Computed values

Q: What does r2SCAN give for Y2Pt8B in Amm2, No. 38?
A: The calculated fundamental gap including spin–orbit effects is 0.00 eV.

Task: estimate the r2SCAN result for TaNi2Rh in Amm2.
Answer: calculated fundamental gap including spin–orbit effects 0.00 eV

Q: What does r2SCAN give for LiYbPd2Sn4 in Amm2, No. 38?
A: The calculated fundamental gap including spin–orbit effects is 0.00 eV.

Task: estimate the r2SCAN result for C15 TaCo2.
Answer: calculated fundamental gap including spin–orbit effects 0.00 eV

Q: What does r2SCAN give for Sc4PtGe3 in Pmm2?
A: The calculated fundamental gap including spin–orbit effects is 0.00 eV.

Q: What does r2SCAN give for Y3Ni2Sn2 in Immm, No. 71?
A: The calculated fundamental gap including spin–orbit effects is 0.00 eV.

Q: What does r2SCAN give for Ce4Pa3UN8 in R-3m, No. 166?
A: The calculated fundamental gap including spin–orbit effects is 0.00 eV.

Task: estimate the r2SCAN result for Ac3Cu2CmO8 in P4mm.
Answer: calculated fundamental gap including spin–orbit effects 0.00 eV

Q: What does HSE06 give for Ba3Al2Sn3 in Cmcm, No. 63?
A: The calculated fundamental gap including spin–orbit effects is 0.00 eV.

Q: What does r2SCAN give for Pd5In2Sn in I4/mmm, No. 139?
A: The calculated fundamental gap including spin–orbit effects is 0.00 eV.

Task: estimate the r2SCAN+U result for Mn2Sn(PO4)3 in R-3c, No. 167.
Answer: calculated fundamental gap including spin–orbit effects 0.00 eV

Q: What does r2SCAN give for Ba2PdPtIn4 in Amm2?
A: The calculated fundamental gap including spin–orbit effects is 0.00 eV.